Calculated properties

formula & method & remark & vacancy-mediated migration barrier of substitutional Cl on W sites along [1-10], as an Cl–vacancy pair [eV] \\
\hline
chlorine diffusing along a symmetric Σ3 (112)[1-10] tilt grain boundary in BCC tungsten & RPBE & the same calculation in r2SCAN missed its lab check; may depend on the cell's width & 2.80 \\